Computed values

Ba2IrNiCd4 in Amm2; r2SCAN; density of states within about 0.2 eV of the Fermi energy 0.525 states/eV per atom
In2GaTeSe2 in Cm, -2% uniaxial deformation along [100]; HSE06+D3; lattice constant a 20.63 Å; lattice constant b 4.059 Å; unit cell dimension c 8.991 Å; crystallographic density Dx 5.356 g cm⁻³; mean distance to the closest neighbouring atom 2.612 Å; shortest Te–neighbor distance in the first coordination shell 2.637 Å